Simulation summary

Ti4MoC5 (No. 166) by GGA-PBEsol -> density of states within about 0.2 eV of the Fermi level 0.258 states/eV per atom